DFT results

At the DFT-LDA level, NiInSn (Ima2, orthorhombic) (on the lattice of AgInSn) shows a calculated bandgap of 0.00 eV.
According to r²SCAN, W₃S₈O (Cmmm, orthorhombic) has a V/N of 26.3 Å³/atom.
According to HSE, BaCa₃O₄ (Cmmm, orthorhombic) has a calculated bandgap of 4.28 eV.
According to HSE, lithium bismuthide (P6₃/mmc, hexagonal) (on the lattice of Li3Sb) has a mean nearest-neighbour distance of 2.683 Å and an average distance from the Bi site to its 11 nearest neighbors of 2.882 Å.